When the reaction P(SiH3)3(g) → P(SiH3)2* + SiH3* (dissociative adsorption) at two neighbouring rebonded atoms at a step's foot (bare Si and bare Si) on otherwise H-covered Si(001)-2×1 with rebonded SB steps (4.73 nm² cell) is calculated with HSE06-D3(BJ)//r2SCAN+rVV10 (remark: r2SCAN+rVV10 missed its lab check on barriers), the activation barrier relative to the adsorbed state is 0.08 eV, the transition state energy with respect to the isolated reactants is -1.89 eV and the reverse activation energy is 1.37 eV. We ran rev-vdW-DF2//r2SCAN+rVV10 on the reaction O-H* + SiH3(NSi2H6) → O-SiH3* + disilazane on methylated amorphous SiO2 (a model of SiOCH), with 2.8 Si-CH3 and 1.4 OH per nm² (1.45 nm² cell) (remark: r2SCAN+rVV10 missed its lab check on barriers; one patch of a glass that a learned potential made; the slab may have a lower form) and found that its activation energy from the adsorbed state is 0.92 eV and its TS energy relative to separated reactants is 0.38 eV. When the reaction N-SiCl3* + H → N-SiCl2* + HCl (ligand's removal by a hydrogen atom; following N-H* + SiCl4 → N-SiCl3* + HCl; the grafted Si is bonded to one NH of the surface) on β-Si3N4(0001) with mixed NH2 (6.0 per nm²) and NH (6.0 per nm²) termination (cell cross-section 1.50 nm² parallel to the surface) is calculated with rev-vdW-DF2//r2SCAN+rVV10 (remark: not checked against measurements; a lower path may exist), the activation barrier relative to the adsorbed state is 0.41 eV, the transition state energy with respect to the isolated reactants is 0.29 eV, the reverse barrier from the adsorbed products is 0.40 eV and the overall energy barrier including desorption (largest rise from any state to a later one) is 0.41 eV. When the etch step (*Si)2(*SiF)GeF + HF(g) → (*Si)2GeF2 + *SiHF (HF breaking the Ge-Si dimer bond) on Si0.5Ge0.5(100)-(2×1), with one F on each dimer atom (at a site where one Ge atom starts bonded to F at 1.74, Si at 2.40, Si at 2.41, Si at 2.46 Å, 1.22 nm² cell) is calculated with r2SCAN+rVV10 (remark: this method missed its lab check on barriers; one random arrangement of the alloy), the activation barrier relative to the adsorbed state is 1.58 eV, the TS energy relative to separated reactants is 1.11 eV and the reverse activation energy is 1.98 eV. When the reaction O-H* + Mo(PhEt)2 → O-Mo(PhEt)(PhEt·H)* (Mo(PhEt)2 = bis(ethylbenzene)molybdenum) at a full inhibitor layer of butylphosphonic acid (bound by BuPO3H2 + OH* → PC4H10O3* + H2O; 5.4 per nm²) on amorphous Al2O3 with 7.2 OH/nm² (cell footprint 1.11 nm²) is calculated with HSE06-D3(BJ)//r2SCAN+rVV10 (remark: not checked against measurements; a surface atom is drawn up, over an unknown barrier; crowded by its periodic images; from a constrained structure, not a true saddle; one patch of a glass that a learned potential made; the reference layer relaxed to a lower form; the slab has a lower form), the activation energy from the adsorbed state is 16.31 eV. When the reaction RuCp2 → C10H9Ru* + H* (by C-H scission; RuCp2 = bis(cyclopentadienyl)ruthenium) on clean W(110) surface (cell footprint 1.13 nm²) is calculated with rev-vdW-DF2//r2SCAN+rVV10 (remark: r2SCAN+rVV10 missed its lab check on barriers; crowded by its periodic images; the adsorbed molecule has a nearly broken bond), the activation energy from the adsorbed state is 0.08 eV. When the reaction N-AlMe(OiPr)* + NH3 + NH3 → N-Al(NH2)(OiPr)* + CH4 + NH3 (co-reactant's ligand exchange; following N-H* + AlMe2(OiPr) → N-AlMe(OiPr)* + CH4; the grafted Al is bonded to one N and one NH2 of the surface) on AlN(10-10) with NH2 on every surface Al and H on every surface N, one per atom (cell cross-section 0.93 nm² parallel to the surface) is calculated with rev-vdW-DF2//r2SCAN+rVV10 (remark: r2SCAN+rVV10 missed its lab check on barriers; a higher saddle may lie on the way; the saddle covers only a later part of the step), the activation barrier relative to the adsorbed state is 2.20 eV, the transition state energy with respect to the isolated reactants is 1.40 eV, the reverse barrier from the adsorbed products is 2.31 eV and the overall energy barrier including desorption (largest rise from any state to a later one) is 2.20 eV. When the ligand transfer F* + SiHCl(CH3)2 → Cl* + SiHF(CH3)2, which hands Cl to a top Mg atom (originally bonded to 5 F) on (110) MgF2 (simulation cell with a 1.58 nm² cross-section parallel to the surface) is calculated with RPBE//r2SCAN+rVV10 (remark: r2SCAN+rVV10 missed its lab check on barriers), the activation barrier relative to the adsorbed state is 0.91 eV, the TS energy relative to separated reactants is 0.79 eV and the reverse barrier from the adsorbed products is 0.30 eV. When the reaction S-H* + HfCl4 → S-HfCl3* + HCl (first ligand exchange) on zinc-blende ZnS(110), with one H2S for each top Zn, a third of them split into SH and H (cell cross-section 1.22 nm² parallel to the surface) is calculated with RPBE//r2SCAN+rVV10 (remark: r2SCAN+rVV10 missed its lab check on barriers), the activation barrier relative to the adsorbed state is 0.63 eV, the transition state energy with respect to the isolated reactants is 0.85 eV, the reverse barrier from the adsorbed products is 0.01 eV and the overall energy barrier including desorption (largest rise from any state to a later one) is 0.85 eV. When the reaction SiH3* → SiH2* + H* (decomposition of an adsorbed fragment; the group's H moves to a surface Si atom that is three or more bonds from its site, and its Si atom bonds to a surface Si atom that is two bonds from its site) at the two atoms of one dimer (Si-SiH3 and Si-H) on otherwise clean Si(001)-(2×1) with one subsurface P atom directly below the reaction site (cell cross-section 2.36 nm² parallel to the surface) is calculated with rev-vdW-DF2//r2SCAN+rVV10 (remark: r2SCAN+rVV10 missed its lab check on barriers; a bare dimer is flat rather than buckled in some state; a lower path may exist; its electronic state is in doubt), the activation barrier is 1.01 eV and the reverse activation energy is 1.72 eV. We ran r2SCAN+rVV10 on the reaction Sn (adatom) + Si (top layer) → Sn (top layer) + Si (adatom) (an adatom's exchange into the top layer) on clean Si(001)-2x1 with its in-plane lattice constant changed by −1.5% (cell cross-section 2.29 nm² parallel to the surface) (remark: not checked against measurements; a bare dimer is flat rather than buckled in some state; a spin crossing wasn't calculated) and found that its activation energy from an intermediate is 1.31 eV, its reverse activation energy is 1.03 eV and its overall kinetic barrier (largest cumulative energy climb between any state and a later one) is 1.31 eV. We ran r2SCAN+rVV10 on the reaction SiH2(g) → SiH2* (addition to dangling bonds; the Si atom bridges the two sites) at the two atoms of one dimer (bare Ge and bare Ge) on otherwise H-saturated Ge(001)(2×1) (cell cross-section 2.56 nm² parallel to the surface) (remark: this method missed its lab check on barriers; no saddle was found) and found that its activation barrier relative to the start of the reaction pathway is 0.00 eV. When the reaction OctPO3H2 → C8H18O3P* + H* (by C-H scission; OctPO3H2 = octylphosphonic acid) on clean Ru(0001) surface (cell footprint 1.57 nm²) is calculated with r2SCAN+rVV10 (remark: this method missed its lab check on barriers; crowded by its periodic images), the activation energy from the adsorbed state is 0.59 eV and the TS energy relative to separated reactants is -1.74 eV. We ran optB88-vdW//r2SCAN+rVV10 on the reaction MoO2Cl* + H2 → MoHOCl(OH)* on amorphous HfO2 with 6.7 OH per nm², carrying the product of O-H* + MoO2Cl2 → O-MoO2Cl* + HCl (1.19 nm² cell) (remark: not checked against measurements; a lower path may exist; one patch of a glass that a learned potential made) and found that its activation energy from the adsorbed state is 1.52 eV and its TS energy relative to separated reactants is 1.39 eV. When the etch step *AlCl2 + *Cl → AlCl3(g) (the Al is an adatom, and takes Cl from the terrace) on RuAl(110) with 1.0 Cl per nm² on its terrace (1.00 nm² cell) is calculated with RPBE//r2SCAN+rVV10 (remark: not checked against measurements; its electronic state is in doubt; r2SCAN+rVV10's magnetism here may be an artefact), the activation barrier is 0.26 eV, the reverse barrier from the adsorbed products is 0.18 eV and the overall barrier including desorption (largest rise from any state to a later one) is 1.23 eV. We ran RPBE//r2SCAN+rVV10 on the reaction O-H* + AlEt3 → O-AlEt2* + C2H6 (first ligand exchange) on amorphous Ta2O5 with 4.7 OH per nm² (1.27 nm² cell) (remark: r2SCAN+rVV10 missed its lab check on barriers; one patch of a glass that a learned potential made) and found that its activation barrier relative to the adsorbed state is -0.03 eV, its transition state energy with respect to the isolated reactants is -0.12 eV and its reverse barrier from the adsorbed products is 1.23 eV. We ran rev-vdW-DF2//r2SCAN+rVV10 on the reaction MoCl5 → MoCl4* + Cl* at a full inhibitor layer of acetone (bound by acetone → C3H5O* + ½ H2; 4.6 per nm²) on clean Mo(110) surface (cell footprint 1.54 nm²) (remark: not checked against measurements; from a constrained structure, not a true saddle; the adsorbed precursor is ionized, so this holds only at about one per cell; the inhibitors move aside, over an unknown barrier) and found that its activation energy from the adsorbed state is 0.54 eV. We ran ωB97M-V//r2SCAN+rVV10 on the reaction SiH2Cl* + H* → SiH2* + HCl(g) (elimination from an adsorbed fragment; the group's Cl leaves with the other site's H) at an atom of a step's edge and the lower terrace's nearest (C-SiH2Cl and Si-H) on stepped 4H-SiC(0001) surface with bilayer steps, H-terminated except at the reaction site (cell cross-section 2.62 nm² parallel to the surface) (remark: not checked against measurements; the reference surface relaxed to a lower form) and found that its activation barrier is 2.78 eV and its reverse barrier from the adsorbed products is 1.25 eV. We ran r2SCAN+rVV10 on the reaction Al-O + NH3 → Al-NH2 + H-O of one molecule with one Al-O bond in non-crystalline Zr2Al2O7 (at one 1.79 Å bond selected for low product energy, attacked Al coordinated by 4 O, leaving O by 2 Al and 1 Zr, its other bonds at 112° and 135° to the breaking bond) (remark: barely checked against measurements; a learned potential made the glass; other bonds change too; probably about 0.2 eV too low, to judge by coupled cluster on molecules; the search is unsure in glasses with a metal; includes the molecule's move from another atom, where it may react more easily; the attacked bond doesn't fully break) and found that its activation barrier ΔE‡ referenced to the molecule's most stable precursor state at the bond is 1.00 eV. We ran rev-vdW-DF2//r2SCAN+rVV10 on the reaction SiH2Cl2(g) → SiHCl2* + H* (dissociative adsorption) at the two atoms of one dimer (bare Si and bare Si) on clean Si(001)-(2×1) surface with one Sb substituted just below the reaction site (cell cross-section 2.36 nm² parallel to the surface) (remark: r2SCAN+rVV10 missed its lab check on barriers) and found that its activation barrier relative to the adsorbed state is 0.28 eV, its transition state energy with respect to the isolated reactants is -0.02 eV, its reverse activation energy is 1.90 eV and its overall kinetic barrier (largest cumulative energy climb between any state and a later one) is 0.28 eV.